* rhombohedral cesium hexafluorobromate (CsBrF6) [R-3m], in the CsClF6 lattice: SCAN0 theoretical lowest direct band-gap energy E_dir 6.287 eV, median ħω of optical transitions 9.959 eV
* rhombohedral NaLiHfTeO6 [R3]: HSE06 hybrid DFT theoretical lowest direct band-gap energy E_dir 5.114 eV, median ħω of optical transitions 11.49 eV